Simulation summary

Compound	Case	Functional	Remark	net W growth per cycle at 300 °C [atoms/nm²]
thermal atomic layer deposition of W on W(110) using WBr5, HI and H2, pulsed in that order	doses: 10 Pa for 2 s then 100 Pa for 10 s then 100 Pa for 10 s, with 5 s purges	a mean-field microkinetic model on RPBE//rev-vdW-DF2 (worse than guessing on published processes)	this model missed its lab check; depends on steps whose barriers are unknown; self-limited growth	0.43